Calculated properties

At the r2SCAN+rVV10 level, C12H11ClN2O (space group P21, No. 4) shows a hole effective mass along a of 5.4 mₑ and a m_h* (∥ b) of 7.3 mₑ.

According to DFT-r2SCAN, PdRhLaCa (space group Amm2, No. 38) has a color coordinate L* of 77, an a* (CIELAB colour) of -1, a CIE 1976 b* coordinate of 0.00 and a CIELAB chroma of 1.

At the r2SCAN+rVV10 shifted to the HSE06 gap level, BiCa2Ba2SbS (space group I4mm, No. 107) shows a calculated absorption onset relative to the band gap of 0.02 eV, a direct absorption onset at α = 10 μm⁻¹ of 1.97 eV, a linear absorption coefficient (direct transitions, 589 nm) of 13 per μm and a theoretical maximum power conversion efficiency of a 0.5 μm thick solar cell from direct absorption of 30.3 %.

According to r2SCAN+rVV10, Sr5Ag2Bi5 (space group C2/m) has an enthalpy of formation of -0.83 eV per atom.